| crystal | symmetry | case | theory | remark | result |
|---|---|---|---|---|---|
| LuScTa2N4O2 | Fmm2 | - | HSE06 | doubtful | mean electron effective mass 0.54 electron masses |
| Y2CuGe6 | Amm2 | - | r²SCAN-L | doubtful: it includes the strain energy of another functional's geometry | formation energy -0.40 eV per atom |
| Sr2BiSbO2S3 | P-1 | P-1 order with 80% unlike pairs | r²SCAN | - | theoretical band gap 1.45 eV |
| Hf3Nb3Pt2 | Pmm2 | - | PBEsol+DMFT | - | largest lasting moment of a d shell in the paramagnet 0.127 μB; largest instantaneous moment of a d shell 1.747 μB; mass enhancement of the quasiparticles 1.070 |